[r2SCAN with a full core hole] InGaZnO4 (amorphous), O atom (neighbours Ga at 1.83 Å (which has 4 O), Zn at 1.94 Å (5 O), Zn at 2.05 Å (6 O), In at 2.61 Å (6 O)), defect-free, quenched sample 7, 1 eV broadening, energy scale calibrated to ZnO's measured peak (remark: not checked against measurements; a learned potential made the glass): absolute height of the 1st of 4 peaks in the oxygen K-edge absorption spectrum = 0.89 Mb, oxygen K-edge photoabsorption cross section at peak 2 of 4 = 0.91 Mb, σ_peak (O K-edge XAS, peak 3 of 4) = 0.74 Mb, absolute height of the 4th of 4 oxygen K-edge XAS peaks = 0.37 Mb